{"formula": "TaNb3Cr8", "sg": "P-4m2", "xc": "r2SCAN", "V/N [Å³/atom]": 13.7}
{"formula": "SnNi2As", "sg": "Pmmn, orthorhombic", "xc": "LDA", "remark": "doubtful: it includes the strain energy of another functional's geometry", "heat of formation [eV atom⁻¹]": -0.37}
{"formula": "RbBaHgBi", "sg": "F-43m", "case": "(110) surface, 11.9 Å film", "xc": "MACE-MPA-0+D3(BJ) (machine-learned potential)", "specific surface energy [J m-2]": 0.40}
{"formula": "Sr3Sc4O9", "sg": "R3", "case": "Sn substituting for Sc (site 2 of 4), 1 in 8", "xc": "HSE06", "remark": "doubtful: it includes the strain energy of another functional's geometry", "substitution energy [eV]": 6.97}
{"formula": "AlSc2N", "sg": "P6_3/mmc, hexagonal", "case": "aluminum-site indium (In_{Al}), 1 in 8", "xc": "HSE06", "electronic density of states near the Fermi level (within about 0.4 eV) [states/eV per atom]": 0.411}
{"formula": "(10-11) Zn4Pd2Pt3 surface", "sg": "P-3m1, trigonal", "case": "10.1 Å film", "xc": "PBEsol", "electron work function [eV]": 4.56}
{"formula": "(010) TlRbCsSb surface", "sg": "Imm2, orthorhombic", "case": "6.2 Å film", "xc": "PBEsol", "computed Eg^dir [eV]": 0.347}
{"formula": "Zr2Sr2Sb2OF2", "sg": "I4/mmm, tetragonal", "case": "neutral fluorine self-interstitial (F_{i}), 36-atom cell", "xc": "HSE06", "electronic density of states near the Fermi level (within about 0.4 eV) [states/eV per atom]": 0.222}
{"formula": "CuCoS2", "case": "(11-20) film, about 12 Å thick (on the ordered crystal's own axes), with Ni for the outermost Co", "xc": "HSEsol", "remark": "doubtful: this k-mesh is coarse for a metal", "electron work function [eV]": 5.79}
{"formula": "TiNb2Mo5", "sg": "I4/mmm", "xc": "r2SCAN", "ρ [g cm⁻³]": 9.168, "mean NN distance [Å]": 2.758, "lattice constant a [Å]": 6.369, "lattice parameter c [Å]": 6.370, "average distance from Ti to its 8 nearest neighbors [Å]": 2.758, "average distance from Nb to its 8 nearest neighbors [Å]": 2.758}
{"formula": "(110) CrScO4 surface", "sg": "I4_1/amd, tetragonal", "case": "7.2 Å film", "xc": "HSE06", "remark": "doubtful: the run may have ended in a false, metastable or unconverged electronic or spin state", "electronic density of states near the Fermi level (within about 0.2 eV) [states/eV per atom]": 0.251, "spin polarization P close to the Fermi level [%]": 100}
{"formula": "Pt5S5Se3Te2", "sg": "P3m1, trigonal", "case": "neutral platinum antisite on the selenium site (Pt_{Se}) (site 2 of 3), 45-atom cell, from the pure elements", "xc": "SCAN+rVV10", "remark": "doubtful: it includes the strain energy of another functional's geometry", "energy of formation [eV]": 1.10}
{"formula": "T2-Ta5B2Si", "case": "neutral boron self-interstitial (B_{i}), 32-atom cell", "xc": "r2SCAN", "electronic density of states near the Fermi level (within about 0.4 eV) [states/eV per atom]": 0.276}
{"formula": "D024 TiPt3", "sg": "P63/mmc", "case": "Pd substituting for Pt (site 1 of 2), 1 in 24", "xc": "r2SCAN", "lattice constant a [Å]": 5.549, "lattice parameter c [Å]": 9.036, "⟨d⟩ from the doped site to its 12 NNs [Å]": 2.770, "ΔV/V (per-atom volumes) [%]": -0.105}
{"formula": "(100) VHf4N4 surface", "sg": "I4/m, tetragonal", "case": "13.8 Å film", "xc": "BEEF-vdW", "computed E_gap [eV]": 0.00}
{"formula": "Tl2PdF6", "sg": "Fm-3m, cubic", "case": "thallium-site indium (In_{Tl}), 1 in 8", "xc": "r²SCAN0", "computed width of the largest electronic gap close to EF [eV]": 2.965, "computed HOMO-LUMO energy gap ΔEHL [eV]": 2.965}